{"formula": "Si_W in a-WSi2", "case": "mean over sites", "xc": "RPBE on r2SCAN geometries", "remark": "not checked against measurements; a learned potential made the glass; the glass settled further at some sites", "substitution energy (against bulk Si and bulk W) [eV]": 1.49}
{"formula": "ordered Ge0.25Si0.75", "sg": "P-4m2, tetragonal", "case": "Zn in an interstitial position, an ordered alloy", "xc": "r2SCAN with HSE06 band edges", "remark": "a further charge may be stable; a charge may not be stable; a lower state may be missing; this method missed its lab check", "highest stable charge [e]": 2}
{"formula": "Ni–La pair (neutral atoms, isolated)", "case": "lowest electronic state found, head-on collision, by centre-of-mass energy", "xc": "scalar-relativistic LDA", "remark": "not checked against measurements", "distance of closest approach (at 1 eV) [Å]": 1.589, "distance of closest approach (at 3 eV) [Å]": 1.543, "distance of closest approach (at 10 eV) [Å]": 1.436, "distance of closest approach (at 30 eV) [Å]": 1.275, "distance of closest approach (at 100 eV) [Å]": 1.057, "distance of closest approach (at 300 eV) [Å]": 0.854}
{"formula": "amorphous ZrO2", "case": "one H2 molecule, at one cell's bottleneck, in a ring of 4 Zr and 4 O atoms, centred 1.55 Å from the nearest atom of the undisturbed glass, closest contact H to O 1.33 Å", "xc": "r2SCAN+rVV10", "remark": "a learned potential made the glass; for the intact gas, which may also react with the glass", "length of the hop over the barrier [Å]": 3.4, "largest net move of an atom of the glass in the hop over the barrier [Å]": 0.3, "barrier of that single hop from its shallower side (at coarser settings) [eV]": 0.38, "barrier of that single hop from its deeper side (at coarser settings) [eV]": 1.47}
{"formula": "SiO2 (amorphous, dried, strained exposed Si, 1.4 free OH/nm²)", "case": "reaction SnCl4 → SnCl3* + Cl* (opening one of the surface's Si-O bonds), 1.45 nm² cell, gas at 10 Pa", "xc": "transition-state theory on ωB97M-V//r2SCAN+rVV10", "remark": "r2SCAN+rVV10 missed its lab check on sticking probabilities; an unconfirmed saddle; one patch of a glass that a learned potential made; the slab has a lower form; with estimated vibrations", "log10 of the net rate per site in s⁻¹, ignoring competing reactions (150 °C)": 2.2, "log10 of the net rate per site in s⁻¹, ignoring competing reactions (250 °C)": 1.8, "log10 of the net rate per site in s⁻¹, ignoring competing reactions (350 °C)": 1.5, "log10 of the net rate per site in s⁻¹, ignoring competing reactions (450 °C)": 1.4}
{"formula": "CCO(ads) → C2(ads) + O(ads) on the Co(0001) surface", "xc": "optB88-vdW//rev-vdW-DF2", "remark": "not checked against measurements", "reaction energy (each species adsorbed separately) [eV]": 0.12}
{"formula": "amorphous Si3N4 with F and NH surface densities of 4.3 and 4.3 nm⁻², respectively", "case": "etch step (*N)SiF3 + HCl(g) → *NH + SiClF3(g) (HCl breaking the last Si-N back bond; once the site has reacted with 2 HF), at the Si that starts bonded to F at 1.57, F at 1.57, F at 1.58 and N at 1.68 Å, whose 1.68 Å bond breaks, 1.16 nm² cell", "xc": "HSE06-D3(BJ)//r2SCAN+rVV10", "remark": "r2SCAN+rVV10 missed its lab check on barriers; its edge-sharing tetrahedra may be unusually reactive; one patch of a glass that a learned potential made; one site of one small amorphous model; the reference surface relaxed to a lower form; the surface is metastable, as it has a lower form", "activation barrier (from the adsorbed state) [eV]": 1.01, "transition-state energy (relative to the separated reactants) [eV]": 0.66, "reverse barrier (from the adsorbed products) [eV]": 0.84}
{"formula": "oxygen vacancy in an O-rich W(110)/a-HfO2/W(110) stack (6.2 additional O per nm²)", "case": "5.6 Å from the electrode's outer plane at interface 2, in the amorphous HfO2, at a site bonded to 4 Hf, 8.8×10¹³ per cm²", "xc": "LAK", "remark": "one site in one model; only metastable here", "charge state at the electrode's Fermi level [e]": 0.00, "number of Bader electrons that the electrode gains from the defect": 0.07}
{"formula": "gaseous AlH(NH2)", "case": "name: amidohydridoaluminium", "xc": "ωB97X-D3(BJ)", "zero-point energy [eV]": 0.845, "lowest harmonic wavenumber [cm-1]": 413, "highest harmonic wavenumber [cm-1]": 3694}
{"formula": "hydrogen-transfer step H2O2* + Me-amd* → OOH* + HMe-amd* over Rh(111)", "case": "HMe-amd: N,N'-dimethylacetamidine, Me-amd: N,N'-dimethylacetamidinate", "xc": "harmonic transition-state theory on optB88-vdW//rev-vdW-DF2", "remark": "the same calculation in rev-vdW-DF2 missed its lab check on barriers; a bond is so stretched that an adsorbate may be little more than its pieces; further bonds break past the saddle", "log10 of the backward rate constant in s⁻¹ (300 °C, per site at unit coverages)": 12.2}
{"formula": "S substituting for Al at the metastable form of the coincidence interface of Al3Sc(111) with N-terminated wurtzite AlN(000-1)", "case": "one solute atom per 1.16 nm², matched at 4:13 surface cells, rotated by 13.9°, AlN strained by 3.2% and 3.2%", "xc": "r2SCAN meta-GGA", "remark": "not checked against measurements; an idealized interface, with no sites tried inside the AlN; the clean interface may be only metastable; the solute relaxes over 1 Å off that site", "segregation energy from a substitutional site in bulk Al3Sc (negative if bound) (most stable site) [eV]": -2.28}
{"formula": "Ru(0001) at a terrace loading of 1.0 O/nm²", "case": "etch step *RuO2 + *O → RuO3(g) (the Ru is an adatom, and takes O from the terrace), 1.01 nm² cell", "xc": "transition-state theory on rev-vdW-DF2//r2SCAN+rVV10", "remark": "not checked against measurements; a higher saddle may lie on the way; its electronic state is in doubt; the products lie above the transition state", "log10 of the rate constant of crossing the barrier in s⁻¹ (25 °C)": -5.7, "log10 of the rate constant of crossing the barrier in s⁻¹ (250 °C)": 2.4, "log10 of the rate constant of crossing the barrier in s⁻¹ (600 °C)": 6.7}
{"formula": "the reaction Ir(acac)* + H* → Ir* + Hacac* on Al/Ir-terminated IrAl(110)", "case": "Hacac: acetylacetone (enol), acac: acetylacetonate", "xc": "harmonic transition-state theory on RPBE//rev-vdW-DF2", "log10 of the forward rate constant in s⁻¹ (200 °C, per site at unit coverages)": -3.4, "log10 of the forward rate constant in s⁻¹ (300 °C, per site at unit coverages)": -0.5, "log10 of the forward rate constant in s⁻¹ (400 °C, per site at unit coverages)": 1.5, "log10 of the backward rate constant in s⁻¹ (300 °C, per site at unit coverages)": 6.3}
{"formula": "amorphous SiO2 with one added In atom", "case": "charge +3, Fermi level at mid-gap, mean over cells' lowest sites", "xc": "HSE06 on r2SCAN geometries", "remark": "not checked against measurements; a learned potential made the glass", "solution energy (against a free In atom) [eV]": 3.73}
{"formula": "hydroxylated MgO(111), with 13.1 bridging OH per nm²", "case": "reaction O-H* + MoO2Cl2 → O-MoO2Cl* + HCl (first ligand exchange), 0.91 nm² cell", "xc": "rev-vdW-DF2//r2SCAN+rVV10", "remark": "not checked against measurements", "adsorption energy before reaction (negative if bound) [eV]": -1.12, "reaction energy (from the separated reactants to the separated products) [eV]": -1.07, "reaction energy (from the separated reactants to the separated products, at the best site found) [eV]": -1.28, "reaction energy (from the separated reactants to the adsorbed products, before desorption) [eV]": -1.49, "desorption energy of the gaseous product [eV]": 0.42}
{"formula": "H2O + SiF(OH)2(OSiF3) reaction yielding SiF3(OH) + SiF(OH)3 in water", "case": "undissociated molecules at 1 mol/L in pure water, no explicit solvent", "xc": "DLPNO-CCSD(T)/CBS//B3LYP-D4 plus ωB97M-V/SMD solvation", "remark": "checked against only a few measurements", "Gibbs energy of reaction at 25 °C [kJ/mol]": -1.4}